Calculated properties

B2 nickel monoaluminide by PBEsol+SOC → density of states within about 0.4 eV of the Fermi level 0.444 states/eV per atom
In2Ga4Te3S3 (Cm, #8), atomically thin sheet, 2 ML by vdW-DF-cx (remark: doubtful) → electron affinity 4.39 eV
ordered Cu2ZnSiS3Te0.5Se0.5 (Pm, #6) by SevenNet-0 (machine-learned potential) → transverse speed of sound in a polycrystal 2.201 km/s, elastic Debye temperature 272.6 K
SrCa5S6 (C2/m, #12), point defect Se_S (site 1 of 2), site fraction 1/18 by HSE06 → lattice constant a 7.071 Å, lattice constant b 12.25 Å, lattice constant c 7.070 Å, mean distance from the doped site to its 6 nearest neighbours 2.934 Å, change in volume per atom 0.742 %
W2Al5 (P4/mbm, #127) by r2SCAN → density of states within about 0.4 eV of the Fermi level 0.413 states/eV per atom
In2Al2N3P (P3m1, #156) by HSE06 → density of states within about 0.4 eV of the Fermi level 0.097 states/eV per atom
LaCoN3 (P-1), (100) surface, 12.1 Å film by HSE06 → ionization energy 3.47 eV
SrIrNiZn(11-20) surface (R3m, #160), d_slab = 4.2 Å by HSE06 → density of states within about 0.2 eV of the Fermi level 0.405 states/eV per atom
Ba2AgIn3Sn4 (P-4m2, #115), neutral point defect Ag_In (5-fold site), supercell of 30 atoms by PBEsol → density of states within about 0.4 eV of the Fermi level 0.361 states/eV per atom
MgZn2O3 (Pm), neutral O vacancy (site 2 of 6), 24-atom cell, from the pure elements by HSE06 (remark: doubtful: it includes the strain energy of another functional's geometry) → formation energy 4.47 eV
BeZn3SeS3 (R3m, #160) by OFR2 → hole mass (harmonic mean over directions) 0.463 m_e, energy of mixing from BeZn3Se4 and BeZn3S4 in the P-43m structure 7.449 meV/atom
TaRh2, film, in (001) orientation,, ~12 Å thick, outermost Rh replaced by Ir by mBEEF → work function 4.24 eV
Nb4W3Mo4 (C2/m, #12) by PET-OMAD-S (machine-learned potential) → bulk modulus 228 GPa
TiNb7Al4C4 (P3m1), Ge substituting for C (site 2 of 4), 25% Ge by vdW-DF3-opt1 → density of states within about 0.4 eV of the Fermi level 0.484 states/eV per atom
ordered PtS0.75Se1.25 (Pm, #6), atomically thin sheet, 2 ML by LDA (remark: doubtful) → ionization energy 5.32 eV
Sr3MgAl8 (R3m), Sn substituting for Al (site 2 of 4), 1 in 32 by HSE06 (remark: doubtful) → density of states within about 0.4 eV of the Fermi level 0.456 states/eV per atom
InGaSe3 (C2/m, #12), neutral point defect Ga_In, supercell of 30 atoms by r2SCAN+D3(BJ) → mean outward shift of the defect site's first shell of neighbours -0.127 Å, largest shift of a host atom 0.184 Å
CdAlAsSe(11-20) surface (R3m, #160), d_slab = 4.1 Å by HSE06 → ionization energy 6.22 eV
Fe3Ir (Fm-3m, #225) by r2SCAN → net magnetic moment 2.39 μB/atom
Ba2GaNbO6 (P4/mmm, #123) by r2SCAN-L → calculated widest gap near the Fermi level 0.731 eV, calculated gap between filled and empty levels 0.731 eV
MgHfO3 (R-3) by PBEsol → calculated smallest direct gap 5.025 eV
MgAl2O4 (Cmcm), Cd substituting for Mg, 1 in 6 by r2SCAN+rVV10 (remark: doubtful: it includes the strain energy of another functional's geometry) → substitution energy 4.37 eV
ScNi2Sb(10-10) surface (P63/mmc, #194), d_slab = 3.6 Å by PBEsol → calculated band gap 0.00 eV
2H-niobium disulfide, point defect Ge_S, dopant: Ge, 6.25% by SCAN+rVV10 → density of states within about 0.4 eV of the Fermi level 0.459 states/eV per atom